Computed values

non-spin-polarized r2SCAN+rVV10//rev-vdW-DF2 in VASP run on the reaction AlF2* → AlF* + F* on Mo(321) (remark: the same calculation in rev-vdW-DF2 missed its lab check; these minima needn't be the lowest) finished: forward activation energy from the local minimum immediately preceding the transition state = 0.051 eV, reverse activation barrier from the local minimum immediately after the transition state = 0.079 eV